{"formula": "B2 PdBe", "sg": "Pm-3m", "xc": "r²SCAN", "crystallographic density Dx [g/cm^3]": 8.62, "formation energy with respect to competing phases [meV atom⁻¹]": -42, "cohesive energy per atom [eV per atom]": 4.53, "N(EF) [per eV per atom]": 0.46, "lab value": "density 8.54 g/cm³ (X-ray density)"}
{"formula": "1T-NbTe2", "xc": "r2SCAN+rVV10", "crystallographic density Dx [g/cm^3]": 7.09, "formation energy with respect to competing phases [meV atom⁻¹]": 33, "cohesive energy per atom [eV per atom]": 4.44, "N(EF) [per eV per atom]": 0.57, "lab value": "NbTe2 (hexagonal): density 7.6 g/cm³ (298 K)"}
{"formula": "Ge2TeS2", "sg": "Cc", "case": "(021) surface", "xc": "r2SCAN+rVV10", "remark": "perhaps lowered by a distortion", "surface energy σ [J/m2]": 0.2}
{"formula": "NiIn4Sn4", "sg": "Cmmm", "xc": "r2SCAN+rVV10", "magnetic moment [μ_B/atom]": 0.0}
{"formula": "RbSc3Se4", "sg": "P63/mmc", "xc": "r²SCAN", "smallest principal value of the phonon-limited resistivity tensor at room temperature [uOhm cm]": 100.11}
{"formula": "Hf2AlN MAX phase", "sg": "P63/mmc", "xc": "r²SCAN", "rigidity modulus [GPa]": 121, "Young's modulus [GPa]": 291}
{"formula": "MgPd2Si", "sg": "Fm-3m", "xc": "r²SCAN", "heat of formation [eV per atom]": -0.6}
{"formula": "BaCuSiTe3", "sg": "Pc", "xc": "AMSET without the carriers' screening of phonons (r2SCAN's bands fitted to HSE06's, with spin-orbit coupling)", "n-type carrier mobility at 600 K computed with AMSET [cm²/Vs]": 5, "peak n-type thermoelectric power factor S²σ at 600 K from AMSET [μW/(cm K²)]": 4.4, "n-type Seebeck coefficient S (10¹⁹ cm⁻³, 600 K, AMSET) [μV K⁻¹]": -453, "zT_max (n-type, 600 K, assumed κ_lat)": 0.25, "second-best-axis μn at 600 K computed with AMSET [cm²/Vs]": 3, "Fröhlich scattering rate for electrons in the pristine material at 600 K [per ps]": 282.7}
{"formula": "Ba10Bi7Nb3O30", "sg": "P-1", "case": "(10-1) surface", "xc": "r2SCAN+rVV10", "remark": "perhaps lowered by a distortion", "surface energy σ [J/m2]": 0.8}
{"formula": "NaMg9Al3", "sg": "C2/m", "xc": "r²SCAN", "magnetic moment [μ_B/atom]": 0.0}
{"formula": "stannite Cu2BeSnS4", "xc": "r²SCAN", "r2SCAN Boltzmann-transport lattice thermal conductivity κl along the best-conducting direction at room temperature [W/mK]": 7.24, "increase in κL from natural abundance to isotopically pure at room temperature in r2SCAN [%]": 1.27}
{"formula": "Mg2Al2Se3S2", "sg": "P-3m1", "xc": "rev-vdW-DF2", "magnetic moment [μ_B/atom]": 0.0}
{"formula": "layered Li2Ti3O7", "xc": "r²SCAN", "magnetic moment [μ_B/atom]": 0.0}
{"formula": "AlHf4N3", "sg": "P63/mmc", "xc": "GGA-PBEsol", "calculated electronic band gap [eV]": 0.0}
{"formula": "Ti3TlN", "sg": "Cmcm", "case": "(011) surface", "xc": "r²SCAN", "surface energy σ [J/m2]": 1.7}
{"formula": "tetragonal Sr2MgMoO6", "xc": "r2SCAN+U", "heat of formation [eV per atom]": -2.9}
{"formula": "InP3O9", "sg": "Cc", "xc": "HSE", "magnetic moment [μ_B/atom]": 0.0}
{"formula": "Li2CdTiO4", "sg": "I-42m", "xc": "HSEsol", "heat of formation [eV per atom]": -2.3}
{"formula": "Tb2HgO4", "sg": "C2/m", "xc": "r2SCANh", "remark": "without LO-TO splitting", "ω_max(Γ) [1/cm]": 687}
{"formula": "BeAl2O4", "sg": "Pnma", "xc": "r²SCAN", "r2SCAN Boltzmann-transport lattice thermal conductivity κl along the best-conducting direction at room temperature [W/mK]": 34.40, "increase in κL from natural abundance to isotopically pure at room temperature in r2SCAN [%]": 0.55}
{"formula": "GeSi2O6", "sg": "C2", "xc": "HSE", "calculated min. direct gap [eV]": 6.98}
{"formula": "grattarolaite (Fe3O3(PO4))", "sg": "R3m", "xc": "r2SCAN+U", "heat of formation [eV per atom]": -2.0}
{"formula": "FeNiAl5", "sg": "Amm2", "xc": "r²SCAN", "lowest principal value of ρe-ph at room temperature from the r2SCAN functional [uOhm cm]": 34.97}
{"formula": "AgMg2InS4", "sg": "Pmn21", "case": "temperature: 300", "xc": "Boltzmann equation in r2SCAN", "directionally averaged lattice thermal conductivity κL at room temperature from the r2SCAN phonon BTE [W/mK]": 2.46, "minimum principal component of κph(300 K) from the BTE at the r²SCAN level [W/mK]": 2.04, "κL anisotropy (max/min) at room temperature from the r²SCAN phonon BTE": 1.41, "mean relative phonon linewidth at room temperature (BTE, r2SCAN) [%]": 2.28, "wave-like tunneling fraction of the lattice thermal conductivity at room temperature from the Boltzmann transport equation with r2SCAN [%]": 5.90}